Compound & Symmetry & Case & Functional & Remark & E_form [eV] \\
\hline
PtRh3La2P4 & C222 & neutral La vacancy defect (Vac_La), 30-atom cell, from the pure elements & HSE & doubtful: it includes the strain energy of another functional's geometry & 5.50 \\
Ga2BAs3 & I-4m2 & neutral Ga vacancy defect (Vac_Ga), 54-atom cell, from the pure elements & r²SCAN & doubtful & 2.36 \\
Mo2TiSe6 & P3m1 & neutral Mo vacancy defect (Vac_Mo) (site 1 of 2), 36-atom cell, from the pure elements & LDA & doubtful: it includes the strain energy of another functional's geometry & 5.32 \\
Zn3CuHf4 & P4/mmm & neutral Hf-on-Cu antisite (Hf_Cu), 32-atom cell, from the pure elements & r²SCAN & - & 1.23 \\
GaHg2CuSe4 & I-42m & neutral Se vacancy defect (Vac_Se), 32-atom cell, from the pure elements & r2SCAN+rVV10 & - & 2.04 \\
Ag2SnGeTe4 & Fmm2 & neutral Te vacancy (site 1 of 2), 32-atom cell, from the pure elements & GGA-PBEsol & - & 0.33 \\
MoBe12 & I4/mmm & neutral Be vacancy defect (Vac_Be) (12-fold site), 52-atom cell, Mo-rich & HSE & doubtful: it includes the strain energy of another functional's geometry & 1.74 \\
LaMg3Ca2 & P4/mmm & neutral Mg-on-La antisite (Mg_La), 72-atom cell, from the pure elements & r2SCAN+D3(BJ) & - & 0.36 \\
PtSeTe & P-3m1 & neutral Te-on-Pt antisite (Te_Pt) (next to 3 Se and 3 Te), 36-atom cell, from the pure elements & r2SCAN+D3(BJ) & - & 1.89 \\
ordered In0.75Al0.25As & P3m1 & neutral As-on-Al antisite (As_Al), 32-atom cell, from the pure elements & r2SCAN+rVV10 & - & 2.16 \\
Ga3InAsSb3 & Pmm2 & neutral Sb vacancy defect (Vac_Sb) (site 2 of 3), 32-atom cell, from the pure elements & r2SCAN+D3(BJ)-ATM+SOC & doubtful: it includes the strain energy of another functional's geometry & 2.41 \\
Mg2MnGaN4 & Pmn21 & neutral Ga-on-Mn antisite, 32-atom cell, from the pure elements & SevenNet-0 (machine-learned potential) & - & 0.50 \\